Crystal, Symmetry, System, Theory, Volume [Å3/atom]
InGa3Se4, Cm, +0.8% biaxial strain in the (100) plane, PET-MAD-S 1.6+D3(BJ) (machine-learned potential), 25.9
Pb2SnSeTe2, "P-3m1, trigonal", -, r2SCAN, 32.2
CuSbOS, "R3m, rhombohedral", at a pressure of 8 GPa, SevenNet-0 (machine-learned potential), 15.9
ZrCu, "Cm, monoclinic", (010) plane strained biaxially by -1.5%, PBEsol, 16.6
SnGe, I-4m2, -, r2SCAN, 28.9
Ni6PtFe, "P4/mmm, tetragonal", (110) plane strained biaxially by -0.5%, EAM (force field), 11.1
FeMnSb, "P-62m, hexagonal", -, PET-OMat-S (machine-learned potential), 15.8
anti-Ruddlesden-Popper Sr4Sb2O, "I4/mmm, tetragonal", -, MACE-MPA-0 (machine-learned potential), 31.0
cubic PbRbBr3, "Pm-3m, cubic", at a pressure of 6 GPa, PBEsol, 33.7
GaInSeTe, "P-3m1, trigonal", (0001) plane strained biaxially by +1%, r2SCAN+rVV10, 30.3
Pd2BaPGe, "P4mm, tetragonal", -, SCAN, 20.3
Nb3V3Sn2, R32, -0.8% biaxial strain in the (0001) plane, MACE-MPA-0 (machine-learned potential), 17.3
AlB3N4, "Imm2, orthorhombic", at a pressure of 2 GPa, PBE+D3(BJ), 9.3
Al4Te2SeS, "P3m1, trigonal", (0001) plane strained biaxially by +3%, PBE+D3, 28.5
MoWO4, "Cm, monoclinic", -, LDA, 10.8
MgZn7Te8, Pm, +0.8% uniaxial strain along [100], PET-MAD-S 1.6 (machine-learned potential), 29.2